Simulation summary

With transition-state theory on r2SCAN+rVV10 with PBEsol's prefactor, we obtain for a single Rh adatom at a B step (with a triangular microfacet), with Al in every second site of its edge, of Rh(111) (remark: this method missed its lab check on barriers; the adatom is metastable, as it's lower once it enters or rearranges the surface; the slab's magnetism may be an artefact; the added element's arrangement is assumed) a rate per path of descending the step by a hop (25 °C) of 0.031 s⁻¹, a rate per path of descending the step by a hop (100 °C) of 19 s⁻¹, a rate per path of descending the step by a hop (250 °C) of 28000 s⁻¹ and a rate per path of descending the step by a hop (400 °C) of 1.6e+06 s⁻¹.
Calculations on a single Ir adatom at an A-type step on Ir(111) with Ti in every other edge site with transition-state theory on r2SCAN+rVV10 (remark: this method missed its lab check on barriers; the added element's arrangement is assumed) yield a rate per path of descending the step by a hop (25 °C) of 0.0079 s⁻¹, a rate per path of descending the step by a hop (100 °C) of 6.5 s⁻¹, a rate per path of descending the step by a hop (250 °C) of 14000 s⁻¹ and a rate per path of descending the step by a hop (400 °C) of 960000 s⁻¹.
Calculations on a single Cu adatom at an Ag-substituted close-packed step of Cu(100), with every second edge atom replaced by Ag with transition-state theory on r2SCAN+rVV10 (remark: this method missed its lab check on barriers; the adatom is metastable, as it's lower once it enters or rearranges the surface; the added element's arrangement is assumed) yield a rate per path of descending the step by a hop (25 °C) of 0.0021 s⁻¹, a rate per path of descending the step by a hop (100 °C) of 2.6 s⁻¹, a rate per path of descending the step by a hop (250 °C) of 8300 s⁻¹ and a rate per path of descending the step by a hop (400 °C) of 730000 s⁻¹.
Calculations on a single Ru adatom at a B step (with a triangular microfacet), with Co in every third site of its edge, of Ru(0001) with transition-state theory on PBEsol (remark: the same calculation in r2SCAN+rVV10 missed its lab check on barriers; functionals disagree on its spin; the added element's arrangement is assumed) yield a rate per path of descending the step by a hop (25 °C) of 3.2 s⁻¹, a rate per path of descending the step by a hop (100 °C) of 780 s⁻¹, a rate per path of descending the step by a hop (250 °C) of 410000 s⁻¹ and a rate per path of descending the step by a hop (400 °C) of 1.3e+07 s⁻¹.
Calculations on a single Mo adatom at a close-packed step of fcc Co(100) with transition-state theory on r2SCAN+rVV10 with RPBE's prefactor (remark: this method missed its lab check on barriers; the adatom is metastable, as it's lower once it enters or rearranges the surface) yield a rate per path of descending the step by a hop (25 °C) of 210 s⁻¹, a rate per path of descending the step by a hop (100 °C) of 24000 s⁻¹, a rate per path of descending the step by a hop (250 °C) of 5.3e+06 s⁻¹ and a rate per path of descending the step by a hop (400 °C) of 1.1e+08 s⁻¹.
With transition-state theory on r2SCAN+rVV10, we obtain for an isolated Pt adatom at a close-packed step edge of Mo(110) (remark: this method missed its lab check on barriers; the slab's magnetism may be an artefact) a rate per path of descending the step by a hop (25 °C) of 0.53 s⁻¹, a rate per path of descending the step by a hop (100 °C) of 160 s⁻¹, a rate per path of descending the step by a hop (250 °C) of 110000 s⁻¹ and a rate per path of descending the step by a hop (400 °C) of 3.9e+06 s⁻¹.